## AlIn<sub>6</sub>P<sub>7</sub> (space group C2), Si-on-In substitution (site 3 of 3), 1 in 12
PET-OMat-S (machine-learned potential) results
substitutional energy: 0.47 eV

## H4FeO2Br2 (space group C2/m), Cr substituting for Fe, 1 in 5
r2SCAN+rVV10 results
remark: doubtful: the run may have ended in a false, metastable or unconverged electronic or spin state
substitutional energy: -0.79 eV

## S<sub>2</sub>Se<sub>2</sub>SnW (space group P-6m2), In-on-Sn substitution, 1 in 4
DFT-LDA results
remark: doubtful: it includes the strain energy of another functional's geometry
substitutional energy: -0.08 eV

## S<sub>3</sub>SeZn<sub>4</sub> (space group Cm), I-on-S substitution (site 1 of 6), 1 in 12
r2SCAN+D3(BJ) results
remark: doubtful: it includes the strain energy of another functional's geometry
substitutional energy: 2.75 eV

## Ca4IrO6 (space group R-3c), Sn substituting for Ir, 1 in 4
DFT (PBEsol) results
substitutional energy: -2.16 eV

## Ga2AlP3 (space group P3m1), Zn substituting for Al (site 1 of 2), 1 in 8
DFT (PBEsol) results
substitutional energy: 1.38 eV

## MgO<sub>3</sub>Si post-perovskite (space group Cmcm), Sn-on-Si substitution, 1 in 12
r2SCAN meta-GGA results
substitutional energy: 4.25 eV

## wurtz-stannite CdCu<sub>2</sub>S<sub>4</sub>Si, Se-on-S substitution (site 1 of 3), 1 in 16
DFT-LDA results
remark: doubtful: it includes the strain energy of another functional's geometry
substitutional energy: 0.59 eV

## Ge2SbS3 (space group P-1), Se substituting for Sb, 1 in 6
HSE06 hybrid DFT results
remark: doubtful: it includes the strain energy of another functional's geometry
substitutional energy: 0.71 eV

## Ti5Ge3 (space group P63/mcm), Au substituting for Ti (15-fold site), 1 in 20
r2SCAN+D3(BJ) results
substitutional energy: 1.53 eV

## Hf<sub>2</sub>NbS<sub>10</sub>Zr<sub>2</sub> (space group P3m1), I-on-S substitution (site 4 of 10), 1 in 30
r2SCAN meta-GGA results
remark: doubtful: it includes the strain energy of another functional's geometry
substitutional energy: 0.81 eV

## MgRu<sub>2</sub>Sc<sub>3</sub> (space group P4/mmm), Pt-on-Ru substitution, 1 in 8
TM results
remark: doubtful: it includes the strain energy of another functional's geometry
substitutional energy: -1.38 eV

## ThSi2-type Si<sub>2</sub>Y (space group I4<sub>1</sub>/amd), Hf-on-Y substitution, 1 in 10
MS1 results
substitutional energy: 1.46 eV

## CsNaTiO3 (space group Cmcm), P substituting for O (6-fold site), 1 in 18
TM results
remark: doubtful: it includes the strain energy of another functional's geometry
substitutional energy: 6.97 eV

## HfMgZn<sub>2</sub> (space group Fm-3m), Au-on-Zn substitution, 1 in 16
HSE06 hybrid DFT results
substitutional energy: -1.09 eV

## Au<sub>3</sub>Se<sub>4</sub>V (space group P-43m), Sb-on-Se substitution, 1 in 16
vdW-DF3-opt1 results
substitutional energy: 0.71 eV